PBE0-D3(BJ)//ωB97X-D3(BJ) predicts that ion-pair production in the gas phase (e + TiF(NH3) → Ti(NH3)⁺ + F⁻ + e) (remark: not checked against measurements; a ground state's spin is unsure) has a thermochemical threshold at 0 K of 8.11 eV. PBE0-D3(BJ)//ωB97X-D3(BJ) predicts that the gas-phase ion-pair process e⁻ + W(OH)3 → W(OH)2⁺ + OH⁻ + e⁻ (remark: not checked against measurements; a ground state's spin is unsure) has a thermochemical threshold at 0 K of 9.65 eV. ωB97M-V//ωB97X-D3(BJ) gives the gas-phase electron-impact dissociative ionization e + SnH(OH)3 → Sn(OH)3⁺ + H + 2e (remark: not checked against measurements) a thermochemical threshold at 0 K of 11.11 eV. ωB97M-V//ωB97X-D3(BJ) gives the gas-phase ion-pair formation e⁻ + Si(CH2Ph)Cl3 → Si(CH2Ph)Cl2⁺ (rearranged) + Cl⁻ + e⁻ (remark: not checked against measurements) a thermochemical threshold at 0 K of 7.91 eV. r²SCAN-D4//ωB97X-D3(BJ) gives the gas-phase ion-pair formation e⁻ + YOBr → YO⁺ + Br⁻ + e⁻ (remark: not checked against measurements) a thermochemical threshold at 0 K of 6.91 eV. CCSD(T)//ωB97X-D3(BJ) predicts that the electron-induced loss of a singly charged fluorine cation from gas-phase SiHFCl leaving neutral SiHCl and 2 free electrons (remark: not checked against measurements) has a thermochemical threshold at 0 K of 22.43 eV. PBE0-D3(BJ)//ωB97X-D3(BJ) predicts that the gas-phase dissociative ionization e⁻ + SiH2F(NsBu2) → SiH2F + NsBu2⁺ (rearranged) + 2 e⁻ (remark: not checked against measurements) has a thermochemical threshold at 0 K of 8.49 eV. ωB97M-V//ωB97X-D3(BJ) gives the gas-phase dissociative electron attachment e⁻ + GeMe(OH)3 → Ge(OH)3⁻ + CH3 (remark: not checked against measurements) a thermochemical threshold at 0 K of 0.93 eV.